First-principles data

Q: What does DFT-PBEsol give for Cu1 La1 Mg1 Zn1 (space group F-43m) (remark: without LO-TO splitting)?
A: The top optical phonon is 202 cm-1.